Computed values

According to r²SCAN, trigonal GaAlN$_2$ in P3m1 has a vibrational free energy (50 K) of 88 meV/atom, a vibrational free energy (100 K) of 88 meV/atom, a vibrational free energy (200 K) of 83 meV/atom, a vibrational free energy (298 K) of 72 meV/atom, a vibrational free energy (600 K) of 9 meV/atom and a vibrational free energy (1000 K) of -127 meV/atom.

According to r2SCAN + spin-orbit coupling, holes in the valence band of monoclinic BaIr$_4$S$_8$ in C2/m (remark: The undoped crystal's own electrons and holes change the coefficient by 10 μV/K or more up to 10¹⁹ per cm³ at 900 K, and the second set's often at heavier doping and lower temperature too. Those values hang on the gap, and on giving electrons and holes the same relaxation time. r2SCAN usually makes a gap too narrow. HSE06 gives these bands a gap of 1.61 eV) has a Seebeck coefficient at 900 K (doping 1e+18 per cm³) of 201 μV/K, a Seebeck coefficient at 900 K (doping 1e+19 per cm³) of 567 μV/K, a Seebeck coefficient at 900 K (doping 1e+20 per cm³) of 395 μV/K and a Seebeck coefficient at 900 K (doping 1e+21 per cm³) of 203 μV/K.

At the r2SCAN+U and HSE06 level, cubic Cs$_2$TlFeF$_6$ in Fm$\bar{3}$m shows a static dielectric constant of 12.1.

According to r2SCAN+rVV10 and r2SCAN, tetragonal MgInGaSe$_4$ in I$\bar{4}$ has an electron Frohlich coupling of 0.496, an electron polaron binding of 15 meV, an electron polaron mass of 0.20 m_e, a hole Frohlich coupling of 1.14, a hole polaron binding of 35 meV and a hole polaron mass of 1.3 m_e.

At the r2SCAN+rVV10 level, Ba2GeTe5 in Cm shows a highest phonon frequency of 245 cm-1, a mean phonon frequency of 91 cm-1, a Debye temperature of the mean phonon frequency of 176 K, a widest phonon gap of 40 cm-1, a zero point energy of 17.0 meV/atom and an isochoric specific heat at 298 K of 0.198 J/(g K).

According to r2SCAN + spin-orbit coupling, holes in the valence band of rhombohedral SmOF has a Seebeck coefficient at 900 K (doping 1e+18 per cm³) of 803 μV/K, a Seebeck coefficient at 900 K (doping 1e+19 per cm³) of 604 μV/K, a Seebeck coefficient at 900 K (doping 1e+20 per cm³) of 406 μV/K and a Seebeck coefficient at 900 K (doping 1e+21 per cm³) of 207 μV/K.

At the r2SCAN+rVV10 level, InCrSe3 in Pnma shows an isochoric specific heat at 298 K of 0.291 J/(g K).

According to r2SCAN+U + spin-orbit coupling, hexagonal CaNiO$_3$ in P6$_3$mc has a undoped Seebeck coefficient (a, 900 K) of 576 μV/K and a undoped Seebeck coefficient (c, 900 K) of 14 μV/K.

According to r²SCAN, tetragonal Nb$_4$O$_5$ in P4$_2$/nmc has a compliances at 0 K (S11 + S12) of 2.43 1/TPa, a compliances at 0 K (S13) of -1.02 1/TPa and a compliances at 0 K (S33) of 3.34 1/TPa.

At the r2SCAN + spin-orbit coupling level, holes in the valence band of monoclinic Cu$_2$CdGeTeSe$_3$ in Cm (remark: The undoped crystal's own electrons and holes change the coefficient by 10 μV/K or more up to 10¹⁸ per cm³ at 300 K, up to 10¹⁹ at 600 K and up to 10²⁰ at 900 K, and the second set's often at heavier doping and lower temperature too. Those values, of which some even have their sign reversed, hang on the gap, and on giving electrons and holes the same relaxation time. r2SCAN usually makes a gap too narrow. HSE06 gives these bands a gap of 0.72 eV) shows a highest power factor over relaxation time (300 K) of 10 ×10¹⁰ W/(m K² s), a highest power factor over relaxation time (600 K) of 35 ×10¹⁰ W/(m K² s) and a highest power factor over relaxation time (900 K) of 58 ×10¹⁰ W/(m K² s).

At the r2SCAN+U level, Ca2FeNbO6 in P21/c (at 600 K) shows a frequency below which heat is carried in 100 nm grains (50%) of 94 cm-1 and a frequency below which heat is carried in 100 nm grains (90%) of 288 cm-1.

According to HSE06 + spin-orbit coupling, holes in Sr2Mg2As3 in C2/m has a Seebeck coefficient at 300 K (doping 1e+18 per cm³) of 487 μV/K, a Seebeck coefficient at 300 K (doping 1e+19 per cm³) of 292 μV/K, a Seebeck coefficient at 300 K (doping 1e+20 per cm³) of 120 μV/K and a Seebeck coefficient at 300 K (doping 1e+21 per cm³) of 7 μV/K.

According to HSE06 + spin-orbit coupling, holes in the valence band of rhombohedral Ag$_6$MgF$_8$ in R$\bar{3}$ (remark: The holes are so heavy that they may hop rather than move in bands, which the calculation assumes) has a highest power factor over relaxation time (300 K) of 4.8 ×10¹⁰ W/(m K² s), a highest power factor over relaxation time (600 K) of 4.7 ×10¹⁰ W/(m K² s) and a highest power factor over relaxation time (900 K) of 4.5 ×10¹⁰ W/(m K² s).

At the r²SCAN level, orthorhombic Cu$_2$SiTe$_2$Se in Cmc2$_1$ (evaluated at temperature T = 300 K) shows a lattice thermal conductivity within one 100 nm grain (a) of 2.4 W/(m K), a lattice thermal conductivity within one 100 nm grain (b) of 2.4 W/(m K) and a lattice thermal conductivity within one 100 nm grain (c) of 2.5 W/(m K).

At the r2SCAN+rVV10 and r2SCAN level, orthorhombic Sr$_3$As$_2$ in Pnma shows an electron Frohlich coupling of 0.850, an electron polaron binding of 18 meV, an electron polaron mass of 0.25 m_e, a hole Frohlich coupling of 1.70, a hole polaron binding of 37 meV and a hole polaron mass of 1.2 m_e.

At the r2SCAN + spin-orbit coupling level, tetragonal InTe (remark: The undoped crystal's own electrons and holes change the coefficient by 10 μV/K or more up to 10¹⁹ per cm³ at 300 K, up to 10²⁰ at 600 K and up to 10²⁰ at 900 K, and the second set's often at heavier doping and lower temperature too. Those values, of which some even have their sign reversed, hang on the overlap, and on giving electrons and holes the same relaxation time. r2SCAN can close a real gap. HSE06 gives these bands a gap of 0.15 eV) shows a undoped Seebeck coefficient with scattering by density of states (300 K) of -18 μV/K, a undoped Seebeck coefficient with scattering by density of states (600 K) of 11 μV/K and a undoped Seebeck coefficient with scattering by density of states (900 K) of 24 μV/K.